Task: estimate the HSE result for the (11-20) surface of In3Se (R-3m) (9.8 Å film).
Answer: theoretical band gap 0.00 eV

Task: estimate the BLYP+D3(BJ) result for the (100) facet of tetragonal CsMgBi (P4/nmm, no. 129) (t_film = 10.0 Å).
Answer: theoretical band gap 0.69 eV

Task: estimate the HSE03 result for tetragonal Cu3Al3SiSe8 (P-4, no. 81).
Answer: theoretical band gap 2.37 eV

Task: estimate the r2SCAN+SOC result for the (100) facet of orthorhombic Sc2Pt2Ga (Immm, no. 71) (t_film = 8.5 Å).
Answer: theoretical band gap 0.00 eV